Computed values

TiNiCu2, (010) film, about 8 Å thick (on the ordered crystal's own axes); hybrid DFT (HSE06); electronic density of states near the Fermi level (within about 0.2 eV): 0.457 states/eV per atom
Ta4NbW11 (P-4m2); rev-vdW-DF2; electronic density of states near the Fermi level (within about 0.4 eV): 0.481 states/eV per atom